Compound & System & Theory & Remark & Result \\
\hline
initially bare Mo(100), after adsorbing 2.5 S per nm² & 0.79 nm² cell & r2SCAN+rVV10 & r2SCAN+rVV10's magnetism here may be an artefact & ⟨q$_{Bader}$⟩, added S, CN_Mo = 5 -1.09 e; mean S-Mo bond length for added S bonded to 5 Mo 2.515 Å \\
zinc blende Si$_{0.5}$Ge$_{0.5}$ & Pt atom occupying a Si lattice site ($\mathrm{Pt_{Si}}$), atomically ordered alloy, net magnetization 1 μB/cell (q = +1), 2 μB/cell (q = 0) & HISS & the same atoms are lower as another defect; the spin is unsure; such values missed their lab check & vertical transition energy for radiative electron capture, initial charge state +1 0.81 eV; vertical electron photoionization energy of the defect in charge state 0 1.07 eV; E$_{em}$^vert (h⁺ capture, initial q = 0) 0.28 eV; optical ionization energy (vertical) for hole detrapping from charge +1 0.54 eV \\
OSG network (SiCOH) of composition Si$_{30}$C$_{10}$O$_{55}$H$_{30}$ with a third as many CH3 groups as silicon atoms & one CO molecule, single-cell bottleneck, center-to-nearest-atom distance 1.78 Å in the pristine glass, closest approach 2.46 Å between O and H & rev-vdW-DF2 on r2SCAN+rVV10 geometries & not checked against measurements; the glass is a bond-switching model; the gas only turns or shifts at the saddle; the top is approximate, as no saddle converged & permeation barrier (highest point on the lowest-barrier path through the glass, relative to the free gas) 0.05 eV; bottleneck energy of the easiest diffusion path through the glass, relative to the most stable site 0.26 eV \\
tetragonal (P42/nmc) HfO2 with Sr on 6.25% of the cation sites and compensating vacancies on 3.12% of the O sites, with the dopants filling adjacent cation planes in turn, normal to the polar phase's b axis & stress-free, Hf30Sr2O62 cell & r2SCAN+rVV10 & the tetragonal cell is distorted, and is tetragonal only on average & cell volume divided by the number of cation sites 33.34 Å³ \\
reaction Mo((CH3)3CNH)((CH3)3CN)(NH3)* → Mo((CH3)3CN)2(NH3)* + H* on Mo/N-terminated β-Mo2N(001) & - & RPBE//rev-vdW-DF2 & this method puts whole depositions too far uphill; the program warned about an electronic state & ΔE$_{rxn}$ (species adsorbed separately) -0.13 eV \\
ion-pair production in the gas phase (e + Si$_{2}$H$_{5}$ → SiH$_{3}$SiH⁺ + H⁻ + e) & - & r2SCAN-D4//ωB97X-D3(BJ) & not checked against measurements & thermodynamic threshold energy at 0 K 10.70 eV \\
gas-phase reaction Ti(NMe2)(OMe)3 → TiH(OMe)3 + MeN=CH2 & - & r2SCAN-D4//PBE0-D3(BJ) & not checked against measurements; the saddle lies below the separated products & Δ‡H at 298 K (one step) 186.5 kJ/mol \\
amorphous Al$_{2}$O$_{3}$ capacitor with TaN(001) electrodes and 4.8 excess O atoms per nm² & Ta atom (bonded to 1 O at 1.81 Å and 4 N at 2.10 to 2.25 Å; 0.5 Å outside the electrode's outer plane) in a stack & LAK ΔSCF on r2SCAN geometries & atoms' shifts narrowly missed their lab check; one small model of the interface; the stack has a lower, rebuilt form & Ta 4f binding-energy shift from gaseous TaF$_{5}$ (Fermi-level reference for the solid, vacuum-level reference for the gas) -10.48 eV; Ta 4f chemical shift from the mean binding energy in the electrode interior 1.16 eV \\
Rh(CH$_{2}$CHCH$_{2}$)(CO)$_{2}$ on Si-terminated RhSi(011) in the MnP structure, indexed with b < a < c & - & rev-vdW-DF2 & - & nearest surface Si distance from adsorbate Rh 2.42 Å; nearest-neighbor distance from adsorbate Rh to surface Rh 2.72 Å; nearest surface Si distance from adsorbate C 1.93 Å; nearest surface Rh distance from adsorbate C 2.05 Å; max. Rh-C bond length (adsorbate) 2.32 Å; longest intra-adsorbate C-C bond length 1.50 Å \\
clean p(2×2) Ge(100) with tilted (buckled) surface dimers and adsorbed TiBr$_{4}$ & coverage 0.78 × 10¹⁴ cm⁻², molecular state & r2SCAN+rVV10 & - & minimum Br-Ge distance between adsorbate Br and surface Ge 2.62 Å; minimum Ti-Ge distance between adsorbate Ti and surface Ge 2.58 Å; largest Br-Ti bond length change upon adsorption 0.344 Å \\
c-BN & defect pair of an interstitial H atom and a C atom occupying a N lattice site ($\mathrm{H_{i}}$–$\mathrm{C_{N}}$), charge 0, atom: B with 1 C at 1.56 Å and 3 N at 1.56 to 1.57 Å, 1.6 Å from the defect & r2SCAN ΔSCF & such values missed their lab check, which had only other elements & change in boron 1s binding energy from its perfect-crystal value -0.92 eV; initial-state B 1s binding-energy shift with respect to the pristine crystal -0.85 eV; ΔE$_{B}$(B 1s) due to final-state effects (vs. the pristine host) -0.07 eV \\
Mg-Ta co-doped wurtzite AlN with 16.7% Mg and 8.33% Ta on the cation sites & 0 GPa, Al$_{36}$Mg$_{8}$Ta$_{4}$N$_{48}$ quasirandom supercell, single configuration, one polar domain & HSE06 hybrid DFT & not checked against measurements & C$_{11}$ 339 GPa; C$_{12}$ 134 GPa; C$_{13}$ 113 GPa; C$_{33}$ 282 GPa; C$_{44}$ 105 GPa \\